DFT results

[DFT (PBEsol)] Cu3 Ru2 [I4/mmm]: lowest optical phonon at the zone centre (negative if imaginary) = 91.60 cm⁻¹